Q: What does r2SCAN give for YZrCu2Sn2 in No. 187?
A: The V/N is 20.3 Å3/atom.

Q: What does M06-2X give for Be2PN3 in Cmc21?
A: The calculated lowest direct band-gap energy E_dir is 9.307 eV.

Q: What does MACE-MPA-0 (machine-learned potential) give for Au3P2 in P-4m2 (remark: doubtful: the cell is unstable against strain in DFT)?
A: The C11 is 138.7 GPa, the C12 is 101.1 GPa, the C13 is 86.49 GPa, the C33 is 122.1 GPa and the C44 is -28.64 GPa.

Q: What does HSE12s give for Gd3ZrO in No. 115?
A: The calculated band-gap energy is 0.00 eV.

Task: estimate the LDA result for MgZrIrAl in No. 216.
Answer: calculated lowest direct band-gap energy E_dir 1.434 eV

Q: What does PBEsol give for TiWPt6 in No. 187?
A: The softest optical mode frequency at q = 0 (negative if unstable) is 75.51 cm⁻¹, the phonon-induced electrical resistivity parallel to the basal plane at 300 K is 36.94 μΩ·cm, the 300 K lattice-scattering resistivity along c is 42.37 μΩ·cm, the electron-phonon coupling constant λ is 0.294 and the mean free path of electrons at 300 K is 6.208 nm.

Task: estimate the SevenNet-0 (machine-learned potential) result for Y4MgZn in P4/mmm (remark: without LO-TO splitting).
Answer: ω_max(Γ) 198 cm⁻¹

Q: What does SevenNet-l3i5 (machine-learned potential) give for CaTeF6 in No. 12?
A: The V/N is 19.9 Å3/atom.

Q: What does HSE06 give for KTlPb2Cl6 in No. 146?
A: The calculated lowest direct band-gap energy E_dir is 3.951 eV.

Task: estimate the HSE06 result for ferruccite (NaBF4) in No. 63.
Answer: ΔE_f -3.10 eV/atom
As measured, it has a formation enthalpy of -1844.7 kJ/mol (298 K).

Q: What does PBE0 give for chalcopyrite-type ZnSiP2 (at 10 GPa)?
A: The calculated lowest direct band-gap energy E_dir is 2.437 eV.
Experiment gives ZnSiP2 (chalcopyrite, I-42d) at ambient pressure a smallest direct gap of 2.96 eV (298 K, at Gamma).

Q: What does MACE-MPA-0 (machine-learned potential) give for HfScAu8Zn2 in P-1 (at 4.5 GPa) (remark: without LO-TO splitting)?
A: The ω_max(Γ) is 233 cm⁻¹.